DFT results

Zr2V3Mo (R-3m) | DFT-r2SCAN | spectral reflectance R(λ) at 450 nm 62 % | spectral reflectance R(λ) at 550 nm 64 % | spectral reflectance R(λ) at 633 nm 62 % | spectral reflectance R(λ) at 650 nm 62 %
Cu8Au3 (C2/m) | DFT-r2SCAN | imaginary part of the interband dielectric function at 3 eV 7.4 | imaginary part of the interband dielectric function at 5 eV 5.2
NbTi4La3Ba3O18 (No. 160) | DFT-r2SCAN | calculated density 6.23 g cm⁻³
Ra2CdP3O11 (No. 44) | DFT-r2SCAN | dNN(P–O) 1.50 Å | dNN(Cd–O) 2.26 Å | dNN(Ra–O) 2.87 Å
Ba3Si4P6 (No. 11) | r2SCAN shifted to the HSE06 gap | theoretical E_onset − Eg 0.90 eV | direct absorption edge (α = 10 μm⁻¹) 2.72 eV | direct optical absorption coefficient α at λ = 589 nm 1.9 per μm | ideal PCE at 0.5 μm absorber thickness (direct transitions only) 12.0 %
Bi3Y (No. 25) | r2SCAN+rVV10 | DOS(EF) 0.079 per eV per atom
IrRu2Ni2 (No. 11) | DFT-r2SCAN | unscreened Drude plasma frequency ħω_p 3.57 eV | lowest of the three principal unscreened plasma energies 2.99 eV | −Re(ε)/Im(ε) at a wavelength of 633 nm 0.31 | solar absorptivity of the opaque material 27 % | daylight transmission at 10 nm thickness 9 % | width of the hyperbolic region 0.00 eV
RhTl2Li3O6 (No. 12) | DFT-r2SCAN | average QTAIM atomic volume of Li 3.3 Å3 | average QTAIM atomic volume of Tl 16.4 Å3 | average QTAIM atomic volume of Rh 11.3 Å3 | average QTAIM atomic volume of O 13.7 Å3
Fr4CoO4 (C2/m) | r2SCAN+U+rVV10 | E(VB) − E(VB−1) in the spin channel of the valence-band maximum 0.32 eV
Co3GeN (No. 63) | DFT-r2SCAN | Co 3d partial density of states at the Fermi level per eV per Co atom 0.38 | Ge 4s partial density of states at the Fermi level per eV per Ge atom 0.010 | Ge 4p partial density of states at the Fermi level per eV per Ge atom 0.050 | N 2p partial density of states at the Fermi level per eV per N atom 0.16
PuNd3N4 (No. 13) | DFT-r2SCAN | magnitude of the Pu spin magnetic moment with spin-orbit coupling, excluding 4f moments 3.79 Bohr magnetons
PtPdTi2 (No. 123) | DFT-r2SCAN | Ti spin moment magnitude (with SOC) 0.64 Bohr magnetons
Sn3PO4F3 (No. 146) | DFT-r2SCAN | band-gap shift per unit pressure -53.1 meV/GPa | theoretical hydrostatic deformation potential of the gap (dE_g/dlnV) 0.91 eV | theoretical slope of the minimum direct gap vs. ln(V/V0) 2.81 eV | modulus of hydrostatic compression 17.2 GPa
InPdPt2 (No. 123) | DFT-r2SCAN | width of the hyperbolic region 0.00 eV | ⟨ε2^inter⟩ (800–2500 nm) 31
melilite-type Be2Pr2GeO7 | r2SCAN shifted to the HSE06 gap | refractive index extrapolated to infinite wavelength 1.86 | high-frequency dielectric constant 3.44 | index of refraction at 589 nm 1.88 | long-wavelength birefringence 0.033 | birefringence Δn at 589 nm 0.035 | Vd 53
Y4NSeS2 (No. 10) | DFT-r2SCAN | n(Y 4d) per atom summed over filled states 1.8 | Y 4d-band center vs. EF (occupied states) -3.48 eV | n(N 2p) per atom summed over filled states 4.2 | N 2p-band center vs. EF (occupied states) -3.92 eV | n(Se 4p) per atom summed over filled states 4.6 | Se 4p-band center vs. EF (occupied states) -5.15 eV
Al3Ni12Cr (No. 123) | DFT-r2SCAN | μ_Cr -2.30 Bohr magnetons
LuRb2F4 (No. 139) | r2SCAN+rVV10 | theoretical E_gap 0.0 eV
C7H7N3O (No. 14) | r2SCAN+rVV10 | dNN(H–O) 0.99 Å | dNN(C–H) 1.08 Å | N–N nearest-neighbor distance 1.30 Å | dNN(C–N) 1.36 Å
Ir3ZrB2 (No. 191) | DFT-r2SCAN | colour parameter L* 78 | CIELAB a* 0.00 | CIE b* 1 | CIE 1976 a,b chroma 1
GaCoFe2 (No. 216) | DFT-r2SCAN | μ_Co 1.54 Bohr magnetons | μ_Ga -0.08 Bohr magnetons
YbRb2I4 (No. 139) | r2SCAN+rVV10 | electron DOS effective mass 1.2 m_e | CB effective density of states at room temperature 3.2e+19 per cm³ | gap to the next-higher conduction band 0.03 eV | density of states effective mass of holes 34 m_e | 300 K effective density of valence-band states NV 4.9e+21 per cm³ | splitting of the top two valence bands 0.00 eV
PbSi7P10 (P1) | DFT-r2SCAN | theoretical direct band gap with SOC 1.50 eV
ErPtAl (Pnma) | DFT-r2SCAN | C11 177 GPa | C12 92.4 GPa | C13 98.7 GPa | C22 203 GPa | C23 100 GPa | C33 185 GPa
MgSc4S5 (I4/m) | DFT-r2SCAN | main component Vzz of the EFG tensor at Mg 0.25 ×10²¹ V/m² | η of the EFG at Mg 0.00 | magnitude of CQ(Mg) 1.21 MHz | position of the highest-frequency peak in the magnesium NQR spectrum 0.364 MHz | main component Vzz of the EFG tensor at Sc 0.17 ×10²¹ V/m² | η of the EFG at Sc 0.65
Pt5Rh3 (No. 65) | DFT-r2SCAN | mean atomic volume 15 Å³ per atom
Sc11Rh4In9 (Cmmm) | DFT-r2SCAN | main component Vzz of the EFG tensor at Rh 13.0 ×10²¹ V/m² | η of the EFG at Rh 0.68
CeNbO4Cl (C2/m) | DFT-r2SCAN | hull distance 60 meV per atom | cohesive energy (E_coh) 6.28 eV per atom | calculated density 4.39 g cm⁻³
Ca3Al3P (P21/m) | DFT-r2SCAN | n(Al 3p) per atom summed over filled states 2.5 | n(P 3p) per atom summed over filled states 4.9 | P 3p-band center vs. EF (occupied states) -2.44 eV
Mn2Cm2O7 (Fd-3m) | r2SCAN+U | average Mn Bader charge 2.01 e | ⟨q_Bader⟩(Cm) 2.15 e | average O Bader charge -1.19 e
ScMn2Sn2 (I4/mmm) | DFT-r2SCAN | μ_Sc -0.08 Bohr magnetons | μ_Mn 3.92 Bohr magnetons | μ_Sn -0.08 Bohr magnetons
BiPd12Sc3 (No. 123) | DFT-r2SCAN | mean atomic volume 16 Å³ per atom